DFT results

* short-circuited Ru(0001)/Hf0.5Zr0.5O2(111)/Ru(0001) capacitor with a polar Pca2_1 film, 6 cation planes thick, ordered alloy, hcp Ru strained to fit the film, abrupt single-domain model, polarization counted from cubic fluorite, with V in place of all the outermost cations and 1/2 O added for each outermost cation at its top interface, at the top electrode: LDA on r²SCAN+rVV10 geometries (remark: the same calculation in r2SCAN+rVV10 missed its lab check; sensitive to spin; includes any change in the interface's bonding) Δφ_Bn on switching P from pointing toward the electrode to pointing away from it -0.55 eV
* gas-phase conversion of Si(CH3)4 to SiBr(CH3)3 via protonolysis by HBr with release of CH4: ωB97X-D3(BJ) molar activation entropy from infinitely separated reactants along the singlet reaction path at 1 bar and 298 K -130.6 J/(mol K), change in zero-point energy on going from the free reactants to the singlet transition state 10.9 kJ/mol
* a-Ga-Zn-O (cation ratio Ga:Zn = 1:2), O atom (bonded to 2 Ga and 1 Zn; 3.20 Å from the defect) at interstitial H (charge -1; as a hydroxyl; nearest metals Zn at 2.4 Å, Zn at 2.4 Å, Zn at 2.7 Å, Zn at 2.9 Å and Ga at 3.3 Å): DFT (r2SCAN) (remark: such values missed their lab check; a learned potential made the glass; metals trap two of the electrons, and in HSE06 such forms are almost never as stable as charge +1; includes a lasting rearrangement of the glass) ¹⁷O quadrupolar coupling constant C_Q 5.42 MHz, asymmetry η_Q of the quadrupole coupling tensor 0.64
* gas-phase dissociative ionization e⁻ + SeH(NMe2) → SeH + NMe2⁺ (rearranged) + 2 e⁻: B2GP-PLYP-D3(BJ)//ωB97X-D3(BJ) (remark: not checked against measurements) thermodynamic threshold (T = 0 K) 7.73 eV
* otherwise H-covered (000-1) surface of 4H-SiC, reaction Cl* + H* → HCl(g) (recombinative desorption) at two neighbouring top atoms (C-Cl and C-H), 0.98 nm² cell: rev-vdW-DF2//r²SCAN+rVV10 (remark: r2SCAN+rVV10 missed its lab check on barriers; its electronic state is in doubt; the saddle may be that of another motion) E_a,rev (largest minimum-to-saddle rise) 0.05 eV
* AuAl2 (Fm-3m), Mn on Au's site: PBEsol on r²SCAN geometries (remark: not checked against measurements) Mn impurity formation energy, referenced to bulk Mn and bulk Au 2.18 eV
* ordered Hf0.5Zr0.5O2 (Pc), Sc(Hf)-Al(Zr) complex, polar orthorhombic phase, Hf and Zr in alternate (001) planes, charge -1, spin 1/2, about C1 symmetry, nucleus: O with 1 Al at 1.94 Å, 1 Sc at 2.41 Å and 1 Zr at 2.41 Å, with the most spin: PBEsol on HSE06 geometries (remark: this charge is never the stable one) isotropic hyperfine parameter a for ¹⁷O -28.7 MHz, electron–nuclear dipolar coupling constant T for ¹⁷O (A∥ = A_iso + 2T) -98.8 MHz, C_Q(¹⁷O) -10.0 MHz, ∫(ρ↑ − ρ↓) dV over the atom's Voronoi cell 0.669 electrons
* F in-diffusion saddle point for the Si termination of PtSi(011), axes b < a < c, 1.3 F atoms/nm², between its most stable site up to 2.37 Å deep and that 2.37 to 4.73 Å deep: rev-vdW-DF2 vertical position of F above the clean surface's outermost atoms -4.44 Å, r(F–nearest Si) 1.65 Å, Bader charge on F -0.90 e
* InGaZnO4 (amorphous, quench rate = 3 K/ps), In atom (with a share of the trapped electrons; neighbours O at 2.07, 2.12 and 2.13 Å; nearest metal In at 2.86 Å; 1.89 Å from the defect) at an O vacancy (charge 0; the missing O was bonded to 2 In and 2 Zn; nearest metals In at 1.9 Å, In at 1.9 Å, Zn at 2.2 Å, Zn at 2.3 Å and Ga at 3.4 Å): r²SCAN ΔSCF (remark: not checked against measurements; a learned potential made the glass) E_B(In 3d) − ⟨E_B(In 3d, defect-free film)⟩ -0.05 eV
* pristine MgO(100), C atom (bonded to 2 F and C, and to O of the surface) of intact adsorbed hexafluorobutadiene, coverage 0.71 per nm²: HSE06 ΔSCF on r²SCAN+rVV10 geometries (remark: its lab check passed, but had no case like this; at best metastable, as a reacted form is lower; less sure, as electrons probably drifted into a level that the hole pulls down) C 1s core ionization energy (relative to the vacuum level of the surface with no adsorbate, calibrated using one experimental peak) 295.55 eV
* clean m-ZrO2(-111), O atom (in C3H9OSi; bonded to Si, and to Zr of the surface) of reacted SiMe3(OH) (split into C3H9OSi (on Zr) and H (on O)), coverage 0.75 per nm²: HSE06 ΔSCF on r²SCAN+rVV10 geometries (remark: not checked against measurements; other products may be lower) core-level O 1s binding-energy shift (relative to O bonded to H and Si in gaseous SiMe3(OH)) -3.00 eV
* orthorhombic Pd3Be (Cmcm): DFT (r2SCAN) (remark: not checked against measurements) area fraction of open FS sheets 97 %, contribution of closed electron sheets to the total Fermi surface area 2 %